Calculated properties

SnGeSi22 (P1) | DFT (PBEsol) | hole effective mass m_h* harmonically averaged over directions 0.208 m0 | alloy formation enthalpy from the Cm parent compounds GeSi11 and SnSi11 0.490 meV/atom